With BEEF-vdW, we obtain for Mg4Al3GaTe4Se6 (No. 8) a mixing enthalpy with respect to P-3m1 Mg2Ga2Te2Se3 and P-3m1 Mg2Al2Te2Se3 of -0.586 meV/atom.